{"compound": "Pt2SnSb2Te6", "space_group": "#160", "system": "under biaxial strain of -3% in the (0001) plane, other dimensions fixed", "method": "r2SCAN+rVV10", "DOS within ~0.4 eV of EF [states/eV per atom]": 0.430}
{"compound": "intermetallic CrFeNi2", "space_group": "#47", "system": "+1.6% isotropic strain within the (001) plane", "method": "AM05", "DOS within ~0.4 eV of EF [states/eV per atom]": 1.131, "highest spin magnetic moment among all atomic sites [Bohr magnetons]": 2.494}
{"compound": "Al3Ga3N5As", "space_group": "#8", "method": "r²SCAN", "DOS within ~0.4 eV of EF [states/eV per atom]": 0.038}
{"compound": "Zr2CuSe4 (zirconium copper selenide)", "space_group": "#227", "system": "+1% isotropic strain within the (110) plane", "method": "PBE", "DOS within ~0.4 eV of EF [states/eV per atom]": 0.382}
{"compound": "VSi5C6", "space_group": "#115", "system": "+1.5% strain applied along the [001] axis", "method": "GFN1-xTB (tight binding)", "DOS within ~0.4 eV of EF [states/eV per atom]": 0.388, "energy relative to the unstrained structure [meV atom⁻¹]": 1.459, "uniaxial stress σ (positive in tension) [GPa]": 2.742}
{"compound": "Ru3IrO8 (ruthenium iridium oxide)", "space_group": "#12", "system": "under biaxial strain of +1.5% in the (001) plane, other dimensions fixed", "method": "r²SCAN", "DOS within ~0.4 eV of EF [states/eV per atom]": 0.500, "energy relative to the unstrained structure [meV atom⁻¹]": 9.114, "average of the two in-plane principal stresses (tension taken as positive) [GPa]": 9.458}
{"compound": "PbSi7C4Ge4", "space_group": "#156", "method": "PBEsol", "DOS within ~0.4 eV of EF [states/eV per atom]": 0.159}
{"compound": "TaWMo2S8 (tantalum tungsten molybdenum sulfide)", "space_group": "#156", "method": "PBE", "remark": "doubtful", "DOS within ~0.4 eV of EF [states/eV per atom]": 0.172}